Compound; Symmetry; Functional; Formation energy [eV/atom]
CsZr3RuSb3; No. 176; r²SCAN+rVV10; -0.5
YPd2As2; No. 139; r2SCAN meta-GGA; -0.8
Zr3Cd; P4/mmm; r2SCAN meta-GGA; -0.1
SrIr2Ge; R-3m; r2SCAN meta-GGA; -0.3